First-principles data

According to PBE, KTlPo in F4̄3m, cubic has a density ρ of 5.33 g cm⁻³ and a crystal binding energy relative to isolated atoms of 2.30 eV/atom.
According to PBEsol+DMFT at 600 K with a fixed double counting, Mo2FeB2 in P4/mbm (double counting: fixed, kelvin: 600) has a magnetic-ion PDOS normalized to the total DOS at the poorer DMFT gap edge (0 when the gap is absent or determined by a wide band) of 0.0 %.
According to PBE, Ba2Hf3O8 in Cmmm has a heat of formation of -3.31 eV/atom.
At the r2SCAN level, KCd₄Bi₃ in R3̄m, rhombohedral shows a heat of formation of -0.16 eV/atom.
According to r2SCAN, Sr2YTaO6 in C2/m (no spin) has a density ρ of 6.36 g cm⁻³ and a crystal binding energy relative to isolated atoms of 6.73 eV/atom.
According to HSE06 with spin-orbit coupling, wurtzite CdS in P63mc has an Eg,dir − Eg (HSE06+SOC) of 0.00 eV and a spin–orbit lowering of the HSE06 gap Eg of 0.02 eV.
At the r2SCAN level, KNaLi₂O₂ in P4/nmm, tetragonal shows a volume of 11.6 Å3/atom.
At the r²SCAN+rVV10 level, NdTlSb₂ in Pmmn, orthorhombic (nonmagnetic calculation) shows a density ρ of 7.91 g cm⁻³ and a Fermi-level density of states of 0.295 per eV per atom.
According to r2SCAN, LiFe₃O₅ in P1, triclinic has a net magnetic moment μ of 0.00 μ_B/atom.
According to r2SCAN, Sr₂PbCu₂O₅ in Cm, monoclinic has a heat of formation of -1.75 eV/atom.
At the HSE06 level, AgReO4 in I41/a shows a theoretical band gap of 3.61 eV.
At the PBE level, Cs₄PbMnS₄ in I222, orthorhombic shows a net magnetic moment μ of 0.00 μ_B/atom.